Simulation summary

Crystal; Symmetry; System; Theory; Seebeck coefficient at room temperature and a carrier concentration of 1e+18 cm⁻³ [uV/K]; Seebeck coefficient at room temperature and a carrier concentration of 1e+19 cm⁻³ [uV/K]; Seebeck coefficient at room temperature and a carrier concentration of 1e+20 cm⁻³ [uV/K]
zinc disulfate (ZnS₂O₇); P1̄, no. 2; conduction electrons; HSE06+SOC; -415; -224; -74